[r²SCAN] C3HfSi2 [Imm2, no. 44], (100) surface plane, 4.8 Å thick layer: electron affinity = 4.21 eV
[HSE] Cd4HgS3Se2 [R3m], (010) surface, 8.4 Å film: electron affinity = 4.15 eV
[LDA] PSi [R-3m, no. 166], sheet, 2 monolayers: electron affinity = 4.48 eV
[rev-vdW-DF2] stibnite S3Sb2, sheet, 2 monolayers: electron affinity = 4.39 eV
[HSE] In4GaP5 [I-4m2], (100) surface, 8.2 Å film: electron affinity = 3.72 eV
[r²SCAN] CdI2-type Br2Co, sheet, 1L: electron affinity = 5.13 eV
[GGA-PBEsol] CsF6I [R-3, no. 148], (11-20) surface plane, 8.1 Å thick layer: electron affinity = 3.49 eV
[r²SCAN+D3(BJ)] Ag2Cl6Te [R-3, no. 148], sheet, 1L (remark: doubtful): electron affinity = 4.27 eV
[HSE] Cd3Mg2S4Se [R3m, no. 160], (11-20) surface plane, 4.1 Å thick layer: electron affinity = 3.35 eV
[r²SCAN+D3(BJ)-ATM] VNbO4 [I41/a], (001) surface, 10.1 Å film: electron affinity = 4.46 eV
[LDA] Li2O [P42/mnm, no. 136], (001) surface plane, 4.6 Å thick layer: electron affinity = 2.39 eV
[r²SCAN+D3(BJ)] Bi2I2SSe [Pm, no. 6], sheet, 3 monolayers (remark: doubtful): electron affinity = 4.40 eV